formula & space group & measured & theory & remark & formation energy from the elements [eV/atom] \\
\hline
Rb2KInBr4 & P2/m & - & optB88-vdW & - & -1.81 \\
MgPbSSe & C2/m, no. 12 & - & r2SCAN & - & -1.07 \\
Al3AsSb2 & Imm2, no. 44 & - & r2SCAN & - & -0.36 \\
CaAu2Si & R-3m & - & r2SCAN & - & -0.47 \\
CrNa2OCl5 & Cm, no. 8 & - & PBEsol & - & -1.39 \\
ordered K2NaP0.5As0.5 & P-6m2, no. 187 & - & PET-MAD-S 1.6 (machine-learned potential) & - & -0.47 \\
Mg3BeSe2Te2 & Pmm2, no. 25 & - & PET-OMat-S+D3(BJ) (machine-learned potential) & - & -0.83 \\
Sn5Ge4Pb3 & Cm, no. 8 & - & r2SCAN+SOC & doubtful: it includes the strain energy of another functional's geometry & 0.16 \\
TiNiIn5 intermetallic & P4/mmm, no. 123 & - & AM05 & doubtful: it includes the strain energy of another functional's geometry & -0.09 \\
FePtAl2 intermetallic & P4/mmm, no. 123 & - & MACE-MPA-0 (machine-learned potential) & - & -0.71 \\
mercury telluride (HgTe) & P42/mnm, no. 136 & HgTe (F-43m): formation enthalpy = -7.6 kcal/mol (298 K) & HSE06 & doubtful: it includes the strain energy of another functional's geometry & -0.23 \\
La2Ba2O2Se3 & C2/m, no. 12 & - & SevenNet-0 (machine-learned potential) & - & -2.52 \\